Calculated properties

We ran AM05 on intermetallic MnFeAu4Pd3 (space group Cm, No. 8) (remark: doubtful: it includes the strain energy of another functional's geometry) and found that its Mn2Au4Pd3–Fe2Au4Pd3 mixing energy (C2/m endmembers as reference) is -2.649 meV atom⁻¹.